Crystal, Method, E_c − E_F at the interface [eV]
Cu3Au (111) on a ZnF2 (110) substrate, r2SCAN+rVV10 with HSE06 band edges, 1.43